TiCo2NiSi5 (P3m1, trigonal), Mn-for-Ti substitution (MnTi), 1 in 4 | MS-PBEl (remark: doubtful: it includes the strain energy of another functional's geometry) | substitution energy: 0.98 eV
In2O3 (indium sesquioxide) (R-3, rhombohedral), (11-20) surface, 11.1 Å film | PBEsol | ionization energy: 6.80 eV; vs measured: In2O3 (Ia-3): ionisation energy 8.15 eV
Sb2SSeTe, Sn-for-Sb substitution (SnSb) (site 4 of 6) in a sheet, 1 in 18 | optB86b-vdW (remark: doubtful: the cells may differ in a second way, such as a distortion that only some of them made, so their differences needn't come from the stated change) | work function: 5.31 eV
ordered Y4Ge2.5Sn0.5 (I-4, tetragonal), As-for-Ge substitution (AsGe) (site 1 of 2), 1 in 10 | HSE06 | substitution energy: -0.97 eV
FeRu4Co4Ni (P4/m) | PBEsol | energy of formation: 0.22 eV/atom
TeI4 (tellurium(IV) iodide) (P-1, triclinic) | HSE06+D3(BJ) | theoretical widest gap near the Fermi level: 1.804 eV | theoretical gap between filled and empty levels: 1.804 eV
ordered W0.75Mo0.25O2 (Cm, monoclinic), neutral O vacancy defect (VO) (site 4 of 8), 36-atom cell | HSEsol | density of states within about 0.4 eV of the Fermi level: 0.142 states/eV per atom
(010)-oriented Ti6O surface (Cmmm, orthorhombic), 12.2 Å film | v2-sregTM | density of states within about 0.2 eV of the Fermi level: 1.078 states/eV per atom
Pd5Ag2 (C2/c), (001) surface, 10.7 Å film | r2SCAN+rVV10 | density of states within about 0.2 eV of the Fermi level: 1.444 states/eV per atom
YH6Cu3O6Cl3 (P-3m1, trigonal), F-for-Cl substitution (FCl) (14-fold site), 1 in 6 | PBEsol+DMFT (remark: not the ground state) | largest lasting moment of a d shell in the paramagnet: 0.901 μB | largest instantaneous moment of a d shell: 0.956 μB
V3CrMoAl (I4/mmm, tetragonal) | SevenNet-l3i5 (machine-learned potential) | volume: 13.9 Å³/atom
Cd4Hg2SeTe5 (P3m1, trigonal), neutral Te vacancy defect (VTe) (site 1 of 5), 36-atom cell, from the pure elements | r2SCAN+SOC (remark: doubtful: it includes the strain energy of another functional's geometry) | defect formation energy: 1.49 eV
FeAl (iron monoaluminide) (Imma, orthorhombic), (110) surface, 9.6 Å film | LDA | net moment: 0.94 μB/atom
Fe4Si3Ge5 (C2) | r²SCAN | energy of formation: 0.14 eV/atom
(101)-oriented La5Ag4Al surface (P4/mmm, tetragonal), 11.0 Å film | PBEsol | density of states within about 0.2 eV of the Fermi level: 1.054 states/eV per atom
Nb5Si3 (pentaniobium trisilicide) (Fmmm, orthorhombic), Pt-for-Nb substitution (PtNb) (11-fold site), 1 in 20 | rev-vdW-DF2 (remark: doubtful: it includes the strain energy of another functional's geometry) | substitution energy: 1.04 eV
MnFeNi2 (P4/mmm) | PBEsol+DMFT | largest lasting moment of a d shell in the paramagnet: 3.252 μB | largest instantaneous moment of a d shell: 3.486 μB
Cr15Co (Pm-3m, cubic) | r²SCAN (remark: doubtful) | lattice constant a: 5.896 Å
(100)-oriented SrCo2Ga2 surface (P4/nmm, tetragonal), 10.4 Å film | optB88-vdW | net moment: 0.11 μB/atom
Ga2NAs (R3m, rhombohedral) | LDA (remark: doubtful) | density of states within about 0.4 eV of the Fermi level: 0.124 states/eV per atom
MoAl5 (P6_322, hexagonal), Bi-for-Mo substitution (BiMo), 1 in 8 | PBEsol | substitution energy: 4.41 eV
VMo2S4 (P-1, triclinic), Ti-for-vanadium substitution (Ti(V)), 1 in 4 | r²SCAN (remark: doubtful: it includes the strain energy of another functional's geometry) | substitution energy: -0.76 eV
Fe2B2O5 (iron(II) pyroborate) (P-1, triclinic), Si-for-B substitution (SiB) (site 1 of 2), 1 in 8 | HSE06 | net spin moment of the cell: 31 μB | largest spin moment on one atom: 3.620 μB
Cu2SiS2Se (Imm2), (010) surface, 5.5 Å film | PBEsol | theoretical band gap: 0.66 eV
(110)-oriented Sc2HfPd3Ge3 surface (Amm2, orthorhombic), 5.5 Å film | PBEsol | density of states within about 0.2 eV of the Fermi level: 0.716 states/eV per atom
Sn4TeS7 (P3m1) | SCAN+rVV10 | volume: 24.5 Å³/atom
Cd2Zn5S5Te2 (R3m) | SCAN+rVV10 | theoretical widest gap near the Fermi level: 0.425 eV | theoretical gap between filled and empty levels: 0.425 eV
ScSiSe3, Tl-for-Si substitution (TlSi) in a sheet, 1 in 8 | LDA | ionization energy: 5.82 eV
Hf2TiTe6 (R-3, rhombohedral), sheet, 1 layer | PET-OMAD-S (machine-learned potential) (remark: doubtful: it includes the strain energy of another functional's geometry) | energy of formation: -0.75 eV/atom
Nb3Rh7 (P-1, triclinic) | LDA | density of states within about 0.4 eV of the Fermi level: 0.693 states/eV per atom
Ti4N2AsSb (P-6m2, hexagonal), Si-for-As substitution (SiAs), 1 in 4 | PBEsol | density of states within about 0.4 eV of the Fermi level: 0.558 states/eV per atom
ScAuO3 (Cmmm, orthorhombic), neutral Au self-interstitial (Au(i)), 30-atom cell | r2SCAN+D3(BJ) | net spin moment of the cell: 1 μB | largest spin moment on one atom: 0.241 μB